Calculated properties

r2SCAN+U gives Fe3O4 (P2/m, No. 10) a me* (DOS) of 3.5 m_0, a 300 K effective density of conduction-band states NC of 1.7e+20 cm^-3, an energy separation to the next conduction band of the same spin of 0.00 eV, an energy of the opposite-spin conduction band minimum above the CBM of 0.58 eV, an effective mass (holes) of 3.3 m_0 and a hole DOS effective mass of 2.4 m_0.

r2SCAN meta-GGA gives RaVS3 (Cmc2_1, No. 36) a NN V–S separation of 2.15 Å and a NN Ra–S separation of 3.33 Å.

r2SCAN+U predicts that TlCrF4 (C2/c, No. 15) has an EFG Vzz (Tl) of -6.54 ×10²¹ V/m², a (Vxx − Vyy)/Vzz at the Tl site of 0.30, an EFG Vzz (Cr) of -5.29 ×10²¹ V/m², a (Vxx − Vyy)/Vzz at the Cr site of 0.11, an absolute value of eQV_zz/h at the chromium nucleus of 19.2 MHz and a highest pure quadrupole resonance frequency of chromium of 9.61 MHz.

r2SCAN meta-GGA predicts that MgFeRuP2 (I-4m2) has an elastic modulus c11 of 273 GPa, an elastic modulus c12 of 112 GPa, an elastic modulus c13 of 76.8 GPa, an elastic modulus c33 of 235 GPa, an elastic modulus c44 of 52.6 GPa and an elastic modulus c66 of 82.8 GPa.

r2SCAN meta-GGA predicts that Y8Ge5S (I-4, No. 82) has a logarithmic derivative of the magnetic moment with respect to volume of 0.46 and a bulk modulus B of 70.3 GPa.

r2SCAN+U gives Ni3OF5 (Pmn2_1, No. 31) an electron effective mass me* along the c direction of 24 m_0.

r2SCAN meta-GGA gives NiCu (Pnma, No. 62) an absolute value of eQV_zz/h at the copper nucleus of 3.11 MHz and a highest pure quadrupole resonance frequency of copper of 1.65 MHz.

r2SCAN+rVV10 gives C32H20Cl4Cu2N2O8 (C2/m, No. 12) a hydrostatic pressure coefficient of the energy gap of -112 meV/GPa, a calculated ∂Eg/∂(ln V) of 1.30 eV, a calculated slope of the minimum direct gap vs. ln(V/V0) of 1.27 eV and a bulk modulus B of 11.6 GPa.